Simulation summary

Nb6PdGa intermetallic (P3) by DFT-PBEsol -> density of states within about 0.4 eV of the Fermi level 1.017 states/eV per atom, energy relative to the Pm-3 order -22.62 meV/atom
niobium sulfide NbS2 (R-3m), under uniaxial strain of +1.5% in the [1-100] direction by OFR2 -> density of states within about 0.2 eV of the Fermi level 0.647 states/eV per atom, mean Fermi velocity 4.152 10⁵ m/s
Rh4PtNi (Pm) by DFT (r2SCAN) -> density of states within about 0.4 eV of the Fermi level 1.272 states/eV per atom, spin polarisation near the Fermi level -9.22 %, largest spin moment on one atom 1.087 μB
ordered Ta8Al0.5Ga0.5 (C2/m) by DFT (r2SCAN) -> shortest distance from Al to its first shell of neighbours 2.837 Å, longest distance from Al to its first shell of neighbours 3.415 Å